formula  system  method  remark  core-level C 1s binding energy (from the vacuum level of the adsorbate-free surface, calibrated to one measured line) [eV]
bare monoclinic HfO2(-111)  C atom (bonded to 3 H and Si; one of 3 alike) of intact adsorbed SiMe3(OMe), coverage 0.76 per nm²  PBEsol ΔSCF on r²SCAN+rVV10 geometries  its lab check passed, but had no case like this  290.19